Calculated properties

r²SCAN run on tetragonal PdZrSb₂ (space group P4/nmm), (1 0 0) slab, 6.3 Å thick film finished: calculated band gap Eg = 0.00 eV
HISS run on Cs2PbSbH (space group P21/m), (010) surface, 7.0 Å film finished: EA = 1.99 eV
r2SCAN-L run on monoclinic Y₂ScC (space group C2/c) finished: calculated band gap Eg = 0.00 eV
r²SCAN run on delafossite CuGaO2 (space group R-3m) finished: formation energy per atom = -1.51 eV per atom
PBEsol+D3 run on tetragonal InGa₆As₇ (space group I4̄m2), Sb(As) (site 4 of 4), substitution level 1/35 (remark: doubtful: it includes the strain energy of another functional's geometry) finished: substitution energy E_sub = 0.53 eV
TPSS run on hexagonal YbAgGe (space group P6̄2m) (remark: doubtful: it includes the strain energy of another functional's geometry) finished: formation energy per atom = -0.55 eV per atom
PBEsol+DMFT run on cubic Ti₄Ni₂O (space group Fd3̄m), S(O), substitution level 1/4 finished: maximum PM-phase persistent d-shell moment = 0.368 Bohr magnetons, maximum instantaneous local moment of a d shell = 1.659 Bohr magnetons
rMS-RPBEl run on tetragonal MnNiN₂ (space group I4̄2d), Pt(Ni), substitution level 1/8 (remark: doubtful: it includes the strain energy of another functional's geometry) finished: substitution energy E_sub = 1.32 eV
DFT-LDA run on monoclinic ordered ZrS₁.₅Se₀.₅ (space group C2/m), freestanding sheet, number of layers: 1 finished: EA = 5.52 eV
optB88-vdW run on stannite-type Cu₂HgGeS₄ finished: formation energy per atom = -0.40 eV per atom
r²SCAN run on HfMoO4 (space group I41/amd), Cr substituting for Mo, 1 in 4 finished: lattice parameter a = 4.970 Å, c = 9.941 Å, average distance from the dopant site to its 8 nearest neighbors = 2.111 Å, atomic volume change ΔΩ/Ω0 = -1.492 %
r2SCAN+rVV10 run on tetragonal Y₄Cu₄O₄SeS₃ (space group I4mm) finished: me* = 0.34 m₀
SevenNet-0 (machine-learned potential) run on orthorhombic BaY₂O₄ (space group Cmcm), Cl(O) (next to 2 Y), substitution level 1/16 finished: substitution energy E_sub = 2.00 eV
GGA-PBEsol run on monoclinic La₃Zn₈In₃ (space group C2/m) finished: electronic DOS in a window of about ±0.4 eV centered on the Fermi energy = 0.529 states/eV per atom
r2SCAN+rVV10 run on CaF2-type NiSi₂, (3 1 1) slab, 14.6 Å thick film finished: calculated band gap Eg = 0.00 eV
PBEsol+SOC run on rhombohedral AuCoS₂ (space group R3̄m), (101̄0) slab, 4.8 Å thick film finished: magnetic moment per atom = 0.12 μB/atom
r²SCAN run on orthorhombic Ta₂VMn₂Co (space group Cmcm) finished: mean bond length at the Co site for 12-fold coordination = 2.624 Å
r²SCAN run on tetragonal BaGa₄ (space group I4/mmm), Ca(Ba), substitution level 1/5 finished: substitution energy E_sub = 0.56 eV
SevenNet-l3i5 (machine-learned potential) run on Mg5Pt6In (space group Immm), (001) surface, 18.8 Å film finished: surface energy per unit area = 1.18 J/m2
MACE-MPA-0 (machine-learned potential) run on Ni2Co8Pt (space group C2/m) finished: incompressibility = 216 GPa
r²SCAN run on monoclinic LaY₃Ni₄O₁₀ (space group Pm) finished: mean atomic volume = 11.8 Å³ per atom
vdW-DF-C09 run on orthorhombic SrAgAl₂Si (space group Imm2), (0 1 0) slab, 4.4 Å thick film finished: electronic DOS in a window of about ±0.2 eV centered on the Fermi energy = 0.234 states/eV per atom
r2SCAN+rVV10 run on trigonal PtPbAsO₆ (space group P312), Ptᵢ (q = 0), 27-atom host supercell finished: electronic DOS in a window of about ±0.4 eV centered on the Fermi energy = 0.221 states/eV per atom
DFT-LDA run on ordered Sb₂Se₂.₅S₀.₅, freestanding sheet (remark: doubtful) finished: valence band maximum below the vacuum level = 5.46 eV
HISS run on monoclinic VPdAu (space group C2/c) finished: calculated band gap Eg = 0.00 eV
r2SCAN+D3(BJ)-ATM run on tetragonal Pt₄Cu₃Sn (space group I4/mmm), Vac(Cu) (q = 0) (next to 4 Cu and 8 Pt), 32-atom host supercell finished: electronic DOS in a window of about ±0.4 eV centered on the Fermi energy = 0.383 states/eV per atom
r²SCAN run on NbWIrO9 (space group P3), neutral O vacancy (next to 1 Nb and 1 W), 36-atom cell finished: electronic DOS in a window of about ±0.4 eV centered on the Fermi energy = 0.340 states/eV per atom
HSE12s run on SnGe (space group P63mc), (10-10) surface, 3.7 Å film, hydrogen-capped finished: calculated band gap Eg = 1.86 eV
N12-SX run on Mg₂SeI₂, S(Se) in a sheet, substitution level 1/7 finished: calculated largest energy gap near the Fermi level = 3.587 eV, calculated HOMO-LUMO energy gap ΔEHL = 3.587 eV
GGA-PBEsol run on MgYSn2 (space group P4/mmm), neutral Mg vacancy, 32-atom cell, from the pure elements finished: formation energy E_f = 0.81 eV
HLE17 run on tetragonal SrMoO₄, Cd(Mo), substitution level 1/4 finished: total magnetization of the cell = 4 Bohr magnetons, largest single-site spin moment (m_max) = 0.775 Bohr magnetons
r²SCAN run on hexagonal Sc₂S (space group P6₃mc), Vac(Sc) (q = 0) (site 2 of 2), Sc-rich limit, 24-atom supercell finished: formation energy E_f = 2.21 eV